alpha-quartz SiO2, Mg incorporated on the Si sublattice paired with an interstitial Na atom (Mg_Si–Na_i), charge 0, spin 1/2, about C1 symmetry, nucleus: Si with 4 O at 1.60 to 1.62 Å, 3.47 Å from the atom with the most spin / PBEsol on HSE06 geometries / N↑ − N↓ in the atom's Voronoi cell: 0.004 electrons
nitrogen on the oxygen site near the interface of a-Al2O3 on a-InGaZnO4, a-InGaZnO4 side, 2.7 Å from interface 2, local coordination 1 Ga + 2 In + 1 Zn / HSE (remark: one site in one model; the glass itself may hold the carrier; the defect moves or rebonds away from this site; includes a wider rearrangement of the stack; not converged with the cell's size; an unsure charge correction; this method missed its lab check) / defect level (+4/-1) above EV of a-InGaZnO4: 2.10 eV / CTL (+4/-1) depth below the a-InGaZnO4 CBM: 0.52 eV / defect level (+4/-1) above EV of a-Al2O3: 2.00 eV / CTL (+4/-1) depth below the a-Al2O3 CBM: 3.44 eV
HfSi grown by thermal ALD on Si-terminated HfSi(210) (indexed with b < c < a) from Hf(N(CH3)2)4 and SiH3N(CH3)2 in sequence, doses: 10 Pa for 2 s then 100 Pa for 10 s, with 5 s purges / a mean-field microkinetic model on r2SCAN+rVV10//rev-vdW-DF2 (worse than guessing on published processes) (remark: this model missed its lab check; growth from the precursor alone may be false; the model has no sink for the precursor's carbon, so any that stays limits growth; saturation is unsure, as dense layers rebuild the surface; no growth of HfSi, with solid C favoured; that may be false, as this functional puts deposition too far uphill) / net Hf gain per ALD cycle at a substrate temperature of 200 °C: 0.00 atoms/nm² / net Si gain per ALD cycle at a substrate temperature of 200 °C: 0.00 atoms/nm²
Ge(100)-(2×1) surface with one OH and one H per dimer (all OH on the same side of the dimer row), etch step (*Ge)2(*GeH)Ge(OH) + HF(g) + HF(g) → (*Ge)(*GeH)GeF(OH) + *GeH + HF(g) (HF breaking the Ge-Ge back bond, with a second HF as the proton's relay), Ge with initial-state bonds to O at 1.80 Å and to Ge at 2.44, 2.45 and 2.52 Å, 2.44 Å bond cleaving, in a 1.28 nm² cell / HSE06-D3(BJ)//r2SCAN+rVV10 (remark: r2SCAN+rVV10 missed its lab check on barriers; the relay never takes the proton) / forward barrier from the adsorbed state: 2.15 eV / relative TS energy (separated reactants = 0): 0.60 eV / ΔE‡_rev (adsorbed products → TS): 1.04 eV
(0001) face of beta-Si3N4 bearing 6.0 fluorine atoms and 6.0 NH per square nanometer, ligand transfer F* + Hacac → acac* + HF, which hands acac to a top Si atom (originally bonded to 3 N and 1 F), 1.50 nm^2 surface supercell / transition-state theory on rev-vdW-DF2//r2SCAN+rVV10 (remark: r2SCAN+rVV10 missed its lab check on barriers) / base-10 logarithm of the forward rate constant in s⁻¹ at 150 °C, with the adsorbed state as the initial state: -9.5 / base-10 logarithm of the forward rate constant in s⁻¹ at 250 °C, with the adsorbed state as the initial state: -5.2 / base-10 logarithm of the forward rate constant in s⁻¹ at 350 °C, with the adsorbed state as the initial state: -2.4
amorphous In-Ga-Zn oxide (In:Ga:Zn = 4:2:3), Zn atom (neighbours O at 1.92, 1.99 and 2.00 Å; H at 1.58 Å; nearest metal In at 3.02 Å; 1.58 Å from the defect) at an O vacancy with one H 3.7 Å away (charge -1; as H on metal; the missing O was bonded to 1 In, 1 Ga and 2 Zn; the metals nearest to the vacant site are Zn at 1.6 Å, In at 2.0 Å, In at 2.2 Å, Zn at 2.3 Å and Ga at 3.0 Å) / HSE06 on r2SCAN geometries (remark: such values missed their lab check; a learned potential made the glass; it may ionize in a larger cell; metals trap two of the electrons, and in HSE06 such forms are almost never as stable as charge +1) / C_Q (e²qQ/h) of ⁶⁷Zn: -21.0 MHz / asymmetry parameter η of the electric field gradient tensor: 0.55
interstitial-type H defect near the boundary of non-crystalline La2O3 on non-crystalline HfO2, 5.3 Å from interface 2 in a-La2O3, coordinated by 1 La and 1 O in the +1 charge state and by 3 La in the -1 charge state / TASK (remark: one site in one model; includes a wider rearrangement of the stack; the same calculation in HSE06 missed its lab check) / defect level (+1/-1) above EV of a-La2O3: 2.50 eV
H-terminated Si0.5Ge0.5(100)-(2×1) with one H per dimer atom, etch step (*Ge)(*Si)(*SiH)GeH + H(g) → (*Ge)(*Si)GeH2 + *SiH• (H• breaking the Ge-Si dimer bond, from the Ge side), at a site with one Ge that starts bonded to H at 1.54, Si at 2.40, Si at 2.46 and Ge at 2.44 Å, whose 2.46 Å bond breaks, 1.22 nm² cell / r2SCAN+rVV10 (remark: its k-points omit Γ, so the gap may be too wide; one random arrangement of the alloy) / vacuum-aligned HOMO level of the starting slab: -5.06 eV / LUMO level of the slab before the etch step (E_vac = 0): -3.38 eV
second transition state in the aqueous cleavage of the Si-N bond of Si(OSiH3)2(NH2)-NHSiH3 (a cluster model of silicon oxynitride) by HF2⁻ with NH4⁺, 3 further explicit waters, etchant at 1 mol/L, its parts already together, associative path; at this point: Si-F forms / ωB97M-V/SMD//B3LYP-D4 / Si-N WBO (bond to leaving group): 0.71 / intrinsic atomic orbital partial charge on the central silicon atom: 1.83 e / q_IAO(leaving N): -1.20 e / Wiberg index for the partially formed Si-F bond: 0.13
Ta(111)/w-Al0.86B0.14N(0001)/Ta(111) capacitor in short circuit, 8 cation layers, ordered zigzag-chain alloy, bcc Ta electrodes lattice-matched to the film, monodomain / PBEsol on r2SCAN+rVV10 geometries (remark: the same calculation in HSE06 missed its lab check; an electrode reconstructed; an interface reacted) / electron Schottky barrier height with polarization pointing away from the interface: 1.92 eV / electron Schottky barrier height with polarization pointing toward the interface: 1.57 eV / hole barrier Φh at the interface with negative bound polarization charge: 2.48 eV / hole injection barrier at the electrode to which the polarization points: 2.83 eV
amorphous In-Ga-Zn oxide (In:Ga:Zn = 3:1:1), O atom (neighbours In at 2.04 Å (which has 5 O), In at 2.08 Å (6 O), In at 2.10 Å (4 O); 2.67 Å from the defect) at an O vacancy holding one H (charge -1; as H on metal; the missing O was bonded to 2 In and 2 Zn; nearest metals Zn at 1.7 Å, In at 1.9 Å, Zn at 2.2 Å, In at 2.4 Å and Zn at 3.3 Å) / r²SCAN (remark: such values missed their lab check; a learned potential made the glass; it may ionize in a larger cell; metals trap two of the electrons, and in HSE06 such forms are almost never as stable as charge +1) / ¹⁷O C_Q: 4.60 MHz / asymmetry parameter η of the electric field gradient tensor: 0.52
Ru solute at the Σ9 (221)[1-10] STGB in fcc Ir, substitutional at Ir site, 4.51 solute atoms/nm² / r²SCAN / nearest-neighbour Ru–Ir spacing (minimum): 2.66 Å / closest Ru-Ru approach: 2.72 Å / Bader-analysis charge state of the ruthenium solute (negative = electrons gained): 0.37 e / solute-induced expansion normal to the boundary (relative to the clean boundary): -0.02 Å
cubic OsAl (Pm-3m), Br at a vacancy trap on the Os sublattice, Br coordination: 8 Al + 6 Os / r²SCAN (remark: not checked against measurements; the small cell strains the interstitial, raising its energy) / interstitial Br–vacancy binding energy without zero-point correction (positive = attractive): 6.12 eV / ZPE-corrected binding energy of interstitial bromine to the vacancy (positive for attraction): 6.15 eV
uncovered (111) face of copper, band of the skeletal bend at C bonded to Mo and O (mixed with the skeletal bend at Mo bonded to five C and four Cu; the highest in wavenumber of 3 such; 3 modes per cell) at the reacting site after the step Mo(CO)6 → Mo(CO)5* + CO*, supercell cross-section 0.9 nm² / GGA-PBEsol (remark: such values missed their lab check in r2SCAN+rVV10; the product may have lower forms) / intensity-weighted harmonic frequency ΣI_iω_i/ΣI_i: 574 cm-1
baddeleyite-type HfO2, C incorporated on the O sublattice paired with Sn incorporated on the Hf sublattice (C_O–Sn_Hf), charge state +2, at the O site coordinated by 3 Hf at 2.04–2.14 Å / r²SCAN / average partial charge from Bader analysis of 2 oxygen atoms 3.1 Å away from the defect center: -1.30 e / net atomic charge from Bader analysis for one O atom 3.2 Å from the center of the defect: -1.31 e / net atomic charge from Bader analysis for one O atom 3.3 Å from the center of the defect: -1.35 e / net atomic charge from Bader analysis for one Hf atom 3.4 Å from the center of the defect: 2.56 e / average partial charge from Bader analysis of 2 oxygen atoms 3.6 Å away from the defect center: -1.33 e / net atomic charge from Bader analysis for one Hf atom 3.8 Å from the center of the defect: 2.65 e
F⁻-mediated splitting of Si(OH)3-Ge(SiH3)3 (SiGe model cluster) at its Si–Ge bond under aqueous conditions, plus 3 explicit H2O, etchant conc. 1 M, proceeding associatively / PBE0-D3(BJ)/SMD//B3LYP-D4 (remark: this method missed its lab check; ωB97M-V's barriers for Ge and SiGe are far above those from measured etch rates) / effective activation Gibbs energy at 25 °C (maximum rise above the lowest preceding minimum, reactants included): 43.3 kJ/mol / base-10 logarithm of the per-bond Eyring rate in s⁻¹ at 25 °C and an etchant concentration of 1 mol L⁻¹: 5.2